DFT results

hydroxylated m-HfO2(-111) slab with 2.3 singly coordinated and 2.3 bridge-bonded OH groups per nm² of surface, Hf atom (in C4H13HfN2; bonded to H and 2 N, and to 2 O of the surface) of the adsorbed product of the step O-Hf(NMe2)3* → O-HfH(NMe2)2* + MeN=CH2 (earlier: Hf(NMe2)4 binds at O-H and loses NMe2 as HNMe2), surface coverage 0.76 nm⁻² by PBEsol ΔSCF on r2SCAN+rVV10 geometries (remark: not checked against measurements; the product may have lower forms; less sure for a transition metal in a compound) => XPS chemical shift of Hf 4f7/2 with respect to Hf bonded to 4 N in TDMAHf vapor 0.34 eV
α-cristobalite SiO2(101) with 4.9 single silanols per nm², Hf atom (in C6H20HfN3O3Sn; bonded to 3 O and N, and to 2 O of the surface) of the adsorbed product of the step Hf-O-H* + Sn(NMe2)4 → Hf-O-Sn(NMe2)3* + HNMe2 (earlier: HfCl4 binds at O-H and loses Cl as HCl, then H2O replaces the grafted group's Cl with OH, releasing HCl (three times)), coverage 0.61 per nm² by r2SCAN ΔSCF on r2SCAN+rVV10 geometries (remark: not checked against measurements; the product may have lower forms; less sure for a transition metal in a compound) => Hf 4f7/2 BE shift from Hf with 4 bonded Cl neighbors in HfCl4 vapor -1.99 eV, Hf 4f7/2 binding-energy shift excluding final-state relaxation, relative to Hf coordinated to 4 Cl in gaseous HfCl4 -1.52 eV, Hf 4f7/2 final-state shift (screening part only) vs. Hf bonded to 4 Cl in HfCl4(g) -0.47 eV
NH2/NH-terminated β-Si3N4(0001) with 6.0 NH2 nm⁻² and 6.0 NH nm⁻², Hf atom (in F5H5HfN3W; bonded to 3 N and F, and to 3 N of the surface) of the adsorbed product of the step Hf-N-H* + WF6 → Hf-N-WF5* + HF (earlier: HfCl4 binds at N-H and loses Cl as HCl, then NH3 replaces the grafted group's Cl with NH2, releasing HCl (three times)), surface coverage 0.67 nm⁻² by PBEsol ΔSCF on r2SCAN+rVV10 geometries (remark: not checked against measurements; the product may have lower forms; less sure for a transition metal in a compound) => Hf 4f7/2 BE shift from Hf with 4 bonded Cl neighbors in HfCl4 vapor -4.40 eV